[r2SCAN] La4Rh3 (I-43d): elastic constant C11 = 93.6 GPa, elastic constant C12 = 44.4 GPa, elastic constant C44 = 13.6 GPa
[r2SCAN+rVV10] Cu3ZrTe4 (P-43m): elastic constant C11 = 60.1 GPa, elastic constant C12 = 24.6 GPa, elastic constant C44 = 16.3 GPa
[r2SCAN] Mn3Fe (Pmmm): elastic constant C11 = 170 GPa, elastic constant C12 = 75.0 GPa, elastic constant C13 = 40.8 GPa, elastic constant C22 = 94.5 GPa, elastic constant C23 = 72.4 GPa, elastic constant C33 = 129 GPa
[r2SCAN+U] MnOF (#12): elastic constant C46 = 0.7 GPa
[r2SCAN] Sc3P2 (#62): elastic constant C11 = 149 GPa, elastic constant C12 = 68.5 GPa, elastic constant C13 = 63.4 GPa, elastic constant C22 = 190 GPa, elastic constant C23 = 60.7 GPa, elastic constant C33 = 179 GPa
[r2SCAN] CdH2P2O7 (#15): elastic constant C11 = 123 GPa, elastic constant C12 = 42.7 GPa, elastic constant C13 = 49.1 GPa, elastic constant C22 = 110 GPa, elastic constant C23 = 39.8 GPa, elastic constant C33 = 62.9 GPa
[r2SCAN] BaMgIn2Ga (#119): elastic constant C11 = 64.6 GPa, elastic constant C12 = 28.0 GPa, elastic constant C13 = 27.0 GPa, elastic constant C33 = 70.2 GPa, elastic constant C44 = 27.4 GPa, elastic constant C66 = 27.3 GPa
[r2SCAN] Bi4Nb2O11 (#2): elastic constant C11 = 152 GPa, elastic constant C12 = 56.8 GPa, elastic constant C13 = 45.2 GPa, elastic constant C22 = 195 GPa, elastic constant C23 = 49.5 GPa, elastic constant C33 = 109 GPa
[r2SCAN] YTaN2 (P63/mmc): elastic constant C11 = 479 GPa, elastic constant C12 = 145 GPa, elastic constant C13 = 141 GPa, elastic constant C33 = 533 GPa, elastic constant C44 = 177 GPa
[r2SCAN] SbO2F (#52): elastic constant C44 = 37.6 GPa, elastic constant C55 = 31.5 GPa, elastic constant C66 = 9.3 GPa
[r2SCAN] BaSrGa4O8 (#44): elastic constant C11 = 136 GPa, elastic constant C12 = 53.7 GPa, elastic constant C13 = 48.2 GPa, elastic constant C22 = 171 GPa, elastic constant C23 = 69.7 GPa, elastic constant C33 = 139 GPa
[r2SCAN+rVV10] C14H14Cu2I2N4 (P-1): elastic constant C11 = 23.6 GPa, elastic constant C12 = 10.2 GPa, elastic constant C13 = 14.3 GPa, elastic constant C22 = 25.2 GPa, elastic constant C23 = 8.3 GPa, elastic constant C33 = 40.1 GPa
[r2SCAN+rVV10] Ag2CuSnSe4 (I-4): elastic constant C16 = -0.5 GPa
[r2SCAN] YScCo2Ga (#44): elastic constant C44 = 22.2 GPa, elastic constant C55 = 44.2 GPa, elastic constant C66 = 48.5 GPa
[r2SCAN] TaSbO4 (Pnna): elastic constant C11 = 235 GPa, elastic constant C12 = 36.9 GPa, elastic constant C13 = 68.9 GPa, elastic constant C22 = 221 GPa, elastic constant C23 = 50.1 GPa, elastic constant C33 = 153 GPa
[r2SCAN] CaAlH5 (#14): elastic constant C44 = 18.7 GPa, elastic constant C55 = 47.5 GPa, elastic constant C66 = 18.5 GPa, elastic constant C15 = -4.5 GPa, elastic constant C25 = -4.4 GPa, elastic constant C35 = -14.3 GPa